Task: estimate the GGA-PBEsol result for a neutral lanthanum monovacancy (site 2 of 2) in La2YSc in Cm, No. 8 (calculated in a cell of 36 atoms).
Answer: density of states within about 0.4 eV of the Fermi level 1.489 states/eV per atom

Q: What does r2SCAN meta-GGA give for cadmium at the lanthanum position in GdFeO3-type LaTiO3 (12.5% Cd doping)?
A: The density of states within about 0.4 eV of the Fermi level is 0.403 states/eV per atom.

Task: estimate the r2SCAN+SOC result for a neutral sulfur monovacancy (site 2 of 2) in ordered ScSe0.25S0.75 in P6_3/mmc, No. 194 (calculated in a cell of 48 atoms).
Answer: density of states within about 0.4 eV of the Fermi level 0.482 states/eV per atom

Task: estimate the HSE06 hybrid DFT result for boron at the nitrogen position in Hf3Zr3C4N2 in P-3m1, No. 164 (site fraction 1/6).
Answer: density of states within about 0.4 eV of the Fermi level 0.135 states/eV per atom